Calculated properties

r2SCAN+rVV10 gives monoclinic (P21/c) ZrO2 with Ge on 6.25% of the cation sites (clamped to the polar phase's (001) plane at +2% biaxial strain, in its own lowest orientation, one quasi-random Zr30Ge2O64 cell) (remark: not checked against measurements) a shortest edge of the pseudocubic cell of 5.116 Å, a middle edge of the pseudocubic cell of 5.143 Å and a longest edge of the pseudocubic cell of 5.402 Å.

DD-RSH-CAM gives chromium on the titanium site (CrTi) in rhombohedral BaTiO3 (remark: this charge state isn't settled) a distance from the Cr atom to its nearest neighbour, O (charge +2) of 1.62 Å, a displacement of the Cr atom from the lattice site (charge +2) of 0.25 Å, a distance from the Cr atom to its nearest neighbour, O (charge +1) of 1.69 Å, a displacement of the Cr atom from the lattice site (charge +1) of 0.21 Å, a distance from the Cr atom to its nearest neighbour, O (charge -1) of 2.01 Å and a displacement of the Cr atom from the lattice site (charge -1) of 0.11 Å.

HSE06 hybrid DFT predicts that substrate-free 1L 2H-WSe2 with one Co adatom has a most stable charge with Fermi level in mid gap of 1 e, a highest stable charge of 1 e and a lowest stable charge of 0.00 e.

r2SCAN+rVV10//rev-vdW-DF2 predicts that CH2OH adsorbed on Si/Ti-terminated Ti5Si3(0001) (remark: the same calculation in rev-vdW-DF2 missed its lab check; run without spin, with rev-vdW-DF2's change with spin added; the program warned about an electronic state) has a formation energy (against CH4(g), H2O(g) and H2(g)) of -0.32 eV.

HISS predicts that one N atom replacing one O atom in a-InGaZnO4 (nearest neighbors of the original O atom: Ga (1.86 Å), In (2.17 Å), Zn (2.18 Å), Zn (2.19 Å)) (remark: a learned potential made the glass; not checked against measurements, and a related check on crystals missed; one site in one model) has a transition level below conduction band (+1/-1) of 0.93 eV and a transition level above valence band (+1/-1) of 2.57 eV.

r2SCAN+rVV10 with HSE06 band edges gives phosphorus on the arsenic site (PAs) in ordered In0.75Al0.25As (P-43m) (ordered alloy) an only stable charge of 0.00 e.

a collision-limit estimate on CCSD(T)//PBE0-D3(BJ) with Lindemann falloff gives the gas-phase reaction Ru(cod)(CO)3 → Ru(cod)(CO)2 + CO (cod: 1,5-cyclooctadiene) (remark: not checked against measurements) a log10 of an upper bound on the rate constant in s⁻¹ (300 °C, in 100 Pa of N2) of 5.8.

one-shot HSE06 on r2SCAN+rVV10 orbitals and geometries predicts that a free-standing Hf0.5Zr0.5O2 slab (parent phase: polar orthorhombic Pca21, orientation: (011), cation layers: 8) (polar axis c, Hf and Zr in alternate planes, at -3% biaxial strain, with 1 × (OH⁻ added on the positive face and H⁺ added on the negative face) per 35 Å² cell) (remark: not checked against measurements; sensitive to the arrangement of H; the k-mesh can miss a band edge) has an electron affinity (from the bulk band edge, polarization's positive face) of 2.11 eV and an electron affinity (from the bulk band edge, polarization's negative face) of 1.21 eV.

PBE0-D3(BJ)//ωB97X-D3(BJ) predicts that gaseous SiCl3Br (name: bromotrichlorosilane) has a vertical ionization energy of 10.95 eV and an adiabatic ionization energy of 10.66 eV.

r2SCAN + a Boltzmann size-effect model gives YCo2Si2 (I4/mmm) ((111) top surface, current in that plane and perpendicular to [1-10], single crystal with fully diffuse surfaces) (remark: not checked against measurements; its bulk resistivity comes from a calculation that missed its lab check) a square-wire resistivity at 295 K (5 nm wide) of 25.8 μΩ cm, a square-wire resistivity at 295 K (10 nm wide) of 17.1 μΩ cm and a square-wire resistivity at 295 K (20 nm wide) of 12.7 μΩ cm.

LAK + Boltzmann transport with a constant mean free path gives WNi4 (I4/m) (r2SCAN-relaxed structure) (remark: the same calculation in r2SCAN missed its lab check) an apparent carrier density from the size of the mean Hall coefficient at 295 K of 5.46 ×10²² cm⁻³ and a Hall mobility at 295 K per nm of mean free path of 0.923 cm²/(V s).

HSE06 at r2SCAN's lattice gives a boron–fluorine defect pair (B_Si–F_i) in low quartz (SiO2) (charge -1, C1 symmetry, local vibrational mode: the highest of 4, mainly a stretch of O-B) (remark: its lab check passed, but had no case like this) a harmonic wavenumber of 1395 cm-1.